First-principles data

a-InZnO (In:Zn = 1:5), Zn atom (bonded to 4 O; 2.93 Å from the defect) at interstitial H (charge -1; as a hydroxyl; nearest metals Zn at 2.4 Å, Zn at 2.6 Å, Zn at 2.7 Å, Zn at 2.9 Å and Zn at 3.0 Å); LAK on r²SCAN geometries (remark: such values missed their lab check; a learned potential made the glass; it may ionize in a larger cell; metals trap two of the electrons, and in HSE06 such forms are almost never as stable as charge +1); ⁶⁷Zn quadrupole coupling constant (C_Q): -26.6 MHz
wurtzite gallium nitride (P6$_3$mc), Cd$_{Ga}$-Sn$_{Ga}$, charge +1, spin 1/2, about Cs symmetry, nucleus: Ga with 4 N at 1.93 to 1.95 Å, 1.95 Å from the atom with the most spin, mean of 2 alike; r²SCAN on HSE06 geometries (remark: the isotropic part lacks core polarization; in a test radical the isotropic part was over 25% off the all-electron value); ⁶⁹Ga isotropic hyperfine coupling: -71.7 MHz; ⁶⁹Ga anisotropic hyperfine parameter b (A∥ = a + 2b): 1.82 MHz
tungsten disilicide (I4/mmm), Os$_{W}$; optB86b-vdW on r²SCAN geometries (remark: not checked against measurements; may not be converged with the cell's size); defect formation energy of dissolved Os, chemical potentials fixed by bulk Os and bulk W: 0.81 eV
bare Al(111) surface, ordered monolayer of the phosphonic acid C11H25O3P (R-PO(OH)2 → RPO3H* + ½ H2, R = undecyl), packing density 4.15 molecules/nm², 2 per supercell; r²SCAN+rVV10 on rev-vdW-DF2 geometries (remark: not checked against measurements; a thicker slab binds a little more weakly); grafting energy per molecule from the vapour onto the ungrafted surface (favourable when negative): -3.33 eV
α-cristobalite SiO$_2$(101) with a surface fluorine density of 4.9 nm⁻², etch step (*O)2SiF2 + CF3(g) → (*O)SiF2• + *OCF3 (CF3• breaking the Si-O back bond, from the O side; once the site has reacted with 1 HF), 1.63 nm² slab model; r²SCAN+rVV10 (remark: other bonds change too; charges from the smooth valence density); atoms-in-molecules charge on the reacting silicon atom in the transition structure: 3.29 e; atoms-in-molecules charge on the reacting oxygen atom in the transition structure: -1.46 e; atoms-in-molecules charge on the reacting carbon atom in the transition structure: 1.83 e
cubic scandium oxide (Ia$\bar{3}$), C$_{O}$; r2SCAN (remark: this charge state isn't settled); Bader charge of the C atom in charge state +6: 2.07 e
titanium nitride (Fm$\bar{3}$m), Sb$_{N}$, rich limits from the elemental reference phases or the onset of spontaneous vacancy formation, neglecting secondary compound phases; optB86b-vdW on r²SCAN geometries (remark: not checked against measurements); Sb impurity formation energy in the Ti-rich limit, referenced to bulk Sb: 7.93 eV; Sb impurity formation energy in the N-rich limit, referenced to bulk Sb: 10.44 eV
BiSbTe3 (P2/m), Gd on Sb's site, an ordered alloy; r²SCAN+rVV10; Bader charge of the Gd atom in charge state 0: 1.71 e